Calculated properties

CuMgMn$_{3}$O$_{8}$ in C2/m
functional: DFT-HSE06
calculated minimum direct band gap: 3.36 eV

Ag$_{4}$ICl$_{8}$ in C2/m
functional: r2SCAN+rVV10
nearest-neighbour bond length d(Ag–Cl): 2.43 Å
nearest-neighbour bond length d(I–Cl): 2.56 Å

magnesium orthogermanate in Imma
functional: DFT-r2SCAN
conduction-band effective mass: 0.35 mₑ

Cs$_{2}$LiSbBr$_{6}$ in Fm$\bar{3}$m
functional: r2SCAN+rVV10
volume: 33.1 Å³ per atom